DFT results

ordered In0.5Al0.5P (space group I-42d, tetragonal) (+3% biaxial strain in the (001) plane, other dimensions held) was studied in DFT (PBEsol), where its strain energy equals 19.69 meV atom⁻¹ and its half-trace of the in-plane stress tensor (compression negative) equals 4.518 GPa.